DFT results

## OS8 (011) (Pca21, orthorhombic)
r2SCAN+rVV10 results
surface energy: 0.2 J/m2

## Pd5SnY (P4/mmm, tetragonal)
r2SCAN results
average volume per atom: 18 Å^3/atom